Simulation summary

the gas-phase reaction HfCp2Cl2 + Si(OH)2(OSiH3)2 → Hf(OSi(OH)(OSiH3)2)CpCl2 + CpH, second reactant: a molecular model of a geminal silanol; surface modeled: silica by transition-state theory with Eckart tunneling on ωB97M-V//ωB97X-D3(BJ) (remark: not checked against measurements) => log10 of the reaction probability per collision (100 °C, high-pressure limit) -13.4, log10 of the reaction probability per collision (200 °C, high-pressure limit) -12.4, log10 of the reaction probability per collision (300 °C, high-pressure limit) -11.7, log10 of the reaction probability per collision (400 °C, high-pressure limit) -11.1
hydroxylated ZrO2(-111) in the monoclinic phase, with 4.5 bridging OH/nm², reaction [C4H9S]* + MoCl5 → Cl* + [C4H9S]MoCl4 at a full inhibitor layer of butanethiol (bound by BuSH + OH* → C4H9S* + H2O; 3.0 per nm²), surface cell area 1.33 nm², p = 10 Pa by transition-state theory on r2SCAN+rVV10 (remark: not checked against measurements; no saddle was found; the products lie above the transition state; with estimated vibrations) => log10 of the reaction probability per collision (400 °C) 0.0
gas-phase ligand-exchange reaction Ni(CH2CHCH2)2 + Si2H6 → NiH(CH2CHCH2) + CH2CHCH2SiH2SiH3 by transition-state theory with Eckart tunneling on ωB97M-V//ωB97X-D3(BJ) (remark: not checked against measurements) => log10 of the reaction probability per collision (100 °C, high-pressure limit) -16.1, log10 of the reaction probability per collision (200 °C, high-pressure limit) -12.8, log10 of the reaction probability per collision (300 °C, high-pressure limit) -11.3, log10 of the reaction probability per collision (400 °C, high-pressure limit) -10.4
gas-phase abstraction Ru(Me-amd)2(CO)2 + H → Ru(CH3NC(CH2)NCH3)(Me-amd)(CO)2 + H2, Me-amd: N,N'-dimethylacetamidinate by transition-state theory with Eckart tunneling on ωB97M-V//ωB97X-D3(BJ) (remark: not checked against measurements) => log10 of the reaction probability per collision (100 °C, high-pressure limit) -6.9, log10 of the reaction probability per collision (200 °C, high-pressure limit) -6.1, log10 of the reaction probability per collision (300 °C, high-pressure limit) -5.5, log10 of the reaction probability per collision (400 °C, high-pressure limit) -5.1
gas-phase reaction WF6 + SiCl(OSiH3)3 → WClF5 + SiF(OSiH3)3, second reactant: a molecular model of a chloride; surface modeled: silica by transition-state theory with Eckart tunneling on ωB97M-V//ωB97X-D3(BJ) (remark: not checked against measurements) => log10 of the reaction probability per collision (100 °C, high-pressure limit) -23.9, log10 of the reaction probability per collision (200 °C, high-pressure limit) -20.4, log10 of the reaction probability per collision (300 °C, high-pressure limit) -18.0, log10 of the reaction probability per collision (400 °C, high-pressure limit) -16.3
clean Mo(110), reaction MoO2Cl2 → MoO2Cl* + Cl* at a full inhibitor layer of trimethoxy(phenyl)silane (bound by SiPh(OMe)3 → SiC9H13O3* + ½ H2; 1.3 per nm²), less one molecule per cell,, surface cell area 1.54 nm², p = 10 Pa by transition-state theory on rev-vdW-DF2//r2SCAN+rVV10 (remark: not checked against measurements; an upper limit; with estimated vibrations) => log10 of the reaction probability per collision (400 °C) 0.0
clean W(110), reaction Hf(NEtMe)4 → C12H31HfN4* + H* (by C-H scission; Hf(NEtMe)4 = tetrakis(ethylmethylamido)hafnium) at a full inhibitor layer of butanethiol (bound by BuSH → C4H9* + S* + ½ H2; 2.7 per nm²), surface cell area 1.48 nm², p = 10 Pa by transition-state theory on optB88-vdW//r2SCAN+rVV10 (remark: not checked against measurements; the inhibitors move aside, over an unknown barrier; with estimated vibrations) => log10 of the reaction probability per collision (250 °C) -7.2
gas-phase silylation reaction SiHCl3 + Si2H6 → SiH3SiCl3 + SiH4 by transition-state theory with Eckart tunneling on ωB97M-V//ωB97X-D3(BJ) (remark: not checked against measurements) => log10 of the reaction probability per collision (100 °C, high-pressure limit) -42.0, log10 of the reaction probability per collision (200 °C, high-pressure limit) -34.3, log10 of the reaction probability per collision (300 °C, high-pressure limit) -29.3, log10 of the reaction probability per collision (400 °C, high-pressure limit) -25.7